Computed values

PBEsol+D3(BJ) run on tetragonal LiNa2PSe4 (I-4), (100) slab, 7.1 Å slab finished: electron affinity = 3.77 eV
DFT (PBEsol) run on ZrS2Br2, neutral V_Zr in a sheet, simulation box of 30 atoms finished: electron affinity = 5.88 eV
hybrid DFT (HSE06) run on NaSnF2Cl (P21/m), (001) surface, 7.7 Å film finished: electron affinity = 2.01 eV
hybrid DFT (HSE06) run on tetragonal TlCs2Cl5 (I4mm), (100) slab, 15.4 Å slab finished: electron affinity = 4.38 eV
r²SCAN+D4 run on monoclinic TlCsF2 (C2/m), (001) slab, 10.8 Å slab finished: electron affinity = 1.54 eV
HLE17 run on monoclinic MoZnF6 (C2/m), 2D slab, 2 layers thick finished: electron affinity = 8.57 eV
DFT (PBEsol) run on orthorhombic BiCuS2 (Fdd2), (100) slab, 3.8 Å slab finished: electron affinity = 3.18 eV
DFT (PBEsol) run on ScAgSe2 (P212121), (010) surface, 9.8 Å film finished: electron affinity = 4.55 eV
MGGAC run on indium trichloride, 2D slab finished: electron affinity = 3.71 eV
r²SCAN+SOC run on tetragonal WRh2O6 (P42/mnm), (001) slab, 18.0 Å slab finished: electron affinity = 4.23 eV
HISS run on ZnCdS2, film, in (110) orientation,, ~10 Å thick ({21-30} of the parent hexagonal lattice), outermost S replaced by Se finished: electron affinity = 3.70 eV
r²SCAN+rVV10 run on cubic MoNaF6 (Fm-3m), (001) slab, 4.2 Å slab finished: electron affinity = 5.21 eV